Calculated properties

LaIrRhSb2 (P4/nmm), (100) face, 6.8 Å thin film / r2SCAN / mean distance to the nearest neighbour: 2.690 Å / distance between the film's outermost nuclei: 5.063 Å / shortest distance between two atoms: 2.502 Å